Simulation summary

Formula  Space group  Theory  Remark  Mixing enthalpy with respect to R3m In3AlAs4 and R3m In3GaAs4 [meV/atom]
In9Al2GaAs12  No. 8  DFT-LDA  doubtful: it includes the strain energy of another functional's geometry  0.844